DFT results

Compound	Symmetry	Case	Functional	Remark	Result	experiment
Te2Se	-	sheet	LDA	-	calculated widest gap near the Fermi level 0.651 eV; calculated gap between filled and empty levels 0.651 eV	-
orthorhombic indium orthovanadate	Cmcm, #63	selenium substitutional on vanadium, 1 in 6	r2SCANh	-	calculated widest gap near the Fermi level 1.782 eV; calculated gap between filled and empty levels 1.782 eV; net spin moment of the cell 1 μB; largest spin moment on one atom 0.257 μB	-
rhombohedral LiLa2FeO6	R-3, #148	rhodium substitutional on iron, 1 in 4	r2SCANh	not the ground state; doubtful	calculated widest gap near the Fermi level 1.111 eV	-
pyrite-type GeN2	Pa-3	-	MN15	-	calculated widest gap near the Fermi level 6.157 eV; calculated gap between filled and empty levels 6.157 eV	-
triclinic CuInBrI3	P1, #1	tellurium substitutional on iodine (site 3 of 3), 1 in 15	DD-RSH-CAM	doubtful	calculated widest gap near the Fermi level 2.462 eV	-
tetragonal HfSn2SiO8	I-4m2, #119	-	PBEsol	-	calculated widest gap near the Fermi level 2.413 eV; calculated gap between filled and empty levels 2.413 eV	-
geikielite (magnesium titanium trioxide)	-	gold substitutional on magnesium, 1 in 8	HSE03	doubtful: the cell isn't fully relaxed	calculated widest gap near the Fermi level 1.738 eV; calculated gap between filled and empty levels 1.738 eV; net spin moment of the cell 1 μB; largest spin moment on one atom 0.541 μB	undoped MgTiO3 (R-3): band gap 3.7 eV (298 K)
monoclinic Ag2HgGeSTe3	Cm, #8	-	HISS	-	calculated widest gap near the Fermi level 0.866 eV; calculated gap between filled and empty levels 0.866 eV	-